First-principles data

crystal	space group	case	method	remark	result
elemental silicon	Fd-3m, no. 227	ordered Te-for-Si substitution (1 per 16 Si sites), neutral Si15Te supercell, space group R3m, (111)[11-2] shear, all other stress components relaxed	PBEsol	not checked against measurements; another distortion may set in much earlier; the structure may change to another form before the highest stress; the cell distorts with no load, and only one orientation of that was followed; a metastable form, as the cell has a lower one with no load; earlier instabilities weren't tested	engineering shear strain at the peak stress 37.4 %; change in the ideal shear strength from the pure host's -26.4 %
interstitial F atom beneath the θ-CuAl2(001) surface with Al termination	-	1.4 F atoms/nm², lowest-energy site within 2.15 Å below the surface	r2SCAN+rVV10 on rescaled rev-vdW-DF2 geometries	the same calculation in rev-vdW-DF2 missed its lab check on pure metals; reference state: not fully relaxed	energy relative to F on the surface 1.49 eV
4H-SiC	P63mc	Mg on Si's site, 4H polytype, charge +1, C3v symmetry, local vibrational mode: the 3rd highest of 3, mostly of atoms other than the defect's Mg, in a phonon gap	r2SCAN	-	share of the mode's kinetic energy (on a C 2.15 Å from the defect's Mg) 0.33; share of the mode's kinetic energy (on a C 2.11 Å from the defect's Mg, the higher in share of 2 such) 0.08; share of the mode's kinetic energy (on a C 2.11 Å from the defect's Mg, the lower in share of 2 such) 0.05; share of the mode's kinetic energy (on a C 2.10 Å from the defect's Mg) 0.04; share of the mode's kinetic energy (on the defect's Mg) 0.03
cubic yttrium sesquioxide	Ia-3, no. 206	zirconium incorporated on the yttrium sublattice neighboring silicon incorporated on the yttrium sublattice, charge 0, on the Y site with 6 O at 2.25 to 2.33 Å, atom: O with 1 Zr at 2.06 Å and 2 Y at 2.18 to 2.20 Å, 2.1 Å from the defect	HSE06 ΔSCF on r2SCAN geometries	such values missed their lab check	core-level O 1s binding-energy shift (relative to the perfect crystal) -0.36 eV
reaction Rh(CH2CHCHCH2)(Cp)* → Rh(Cp)* + CH2CHCHCH2* on Rh(111) precovered with 5.7 NH per nm²	-	simulation cell of 1.57 nm² in the surface plane	RPBE//rev-vdW-DF2	the barrier may be too high, as the path starts above the reactants' lowest state; the saddle has no imaginary mode on a rigid slab; DFT didn't follow the whole path; the clean surface's value is doubtful	energy of the transition state less that on the clean surface, both relative to the gas 2.47 eV
beta-Ga2O3	C2/m	Mg on Ga's site next to N on O's site, charge +3, at a 6-fold site of Ga and a 3-fold site of O, C1 symmetry, local vibrational mode: the 2nd highest of 2, an asymmetric O-N-O stretch	r2SCAN	-	share of the mode's kinetic energy (on the defect's N) 0.63; share of the mode's kinetic energy (on an O 1.36 Å from the defect's N) 0.18; share of the mode's kinetic energy (on an O 1.35 Å from the defect's N) 0.13
bare wurtzite ZnO(10-10)	-	ordered monolayer of the phosphonic acid C11H26NO3P (R-PO(OH)2 → RPO3H* + H*, R = 11-aminoundecyl, H* on a surface anion)	optB88-vdW on rev-vdW-DF2 geometries	not checked against measurements; a small difference, which magnifies errors; at one density or more, a proton has passed between the heads, so the equation gives their average form	reaction energy per added molecule (on going from 2.98 to 3.98 per nm², negative if favourable) -3.7 eV
fluorinated m-HfO2(-111) slab with 18.3 F atoms per nm² of surface	-	surface Hf atom (bonded to 3 F and 4 O, and to O of the adsorbate; 2.7 Å below the adsorbate-free surface's top heavy atom) beside adsorbed atomic O, θ = 0.76 nm⁻²	HSE06 ΔSCF on r2SCAN+rVV10 geometries	its lab check passed, but had no case like this; the surface is metastable, as it has a lower form; its calibration, in a metal, may not carry over; a bond of the surface opens; less sure for a transition metal in a compound	core-level Hf 4f7/2 binding energy (from the vacuum level of the adsorbate-free surface, calibrated to one measured line) 24.76 eV
short-circuited metal-insulator-metal stack (metal: Pt(111), insulator: wurtzite AlN(0001))	-	8 cation planes thick, fcc Pt strained to fit the film, abrupt single-domain model, with 1/3 N removed for each outermost cation at its top interface	TASK on r2SCAN+rVV10 geometries	not checked against measurements; an electrode reconstructed	difference between the polarities in the two interfaces' mean electron barrier (polarized up minus down) -0.88 eV
TS2 for aqueous cleavage of the Si-Si bond of SiF3-SiH2F (silicon cluster model) by HF2⁻	-	3 further explicit waters, etchant at 1 mol/L, associative path; at this point: Si-F forms, Si-O breaks and 3 H transfers	B3LYP-D4/C-PCM	-	Si-Si distance (bond to the leaving group) 2.311 Å; magnitude of the imaginary frequency 132 cm-1
the reaction Ni(dmap)2* → Ni(dmap)* + dmap* on Al/Ni-terminated NiAl(110) precovered with 12.2 Al per nm²	-	1.64 nm² cell, dmap: 1-dimethylamino-2-propoxide	rev-vdW-DF2	the saddle is mainly another motion than the bond's breaking; DFT didn't follow the whole path; further bonds break past the saddle	Ni-N distance in the transition state (breaking bond) 2.05 Å; magnitude of the transition state's imaginary frequency (rigid slab) 49 cm-1; net Bader charge on the adsorbate in the transition state -1.06 e; zero-point correction to the forward barrier -0.02 eV
a-In–Ga–Zn–O with cation ratio In:Ga:Zn = 3:2:1	-	O atom (bonded to 3 In and 1 Ga; 2.92 Å from the defect) at an O vacancy holding one H (charge +1; as H on metal; the missing O was bonded to 2 In and 1 Ga; nearest metals In at 1.9 Å, In at 2.1 Å, Ga at 2.7 Å, Ga at 3.1 Å and Ga at 3.4 Å)	LAK on r2SCAN geometries	such values missed their lab check; a learned potential made the glass	quadrupole coupling C_Q of ¹⁷O 2.88 MHz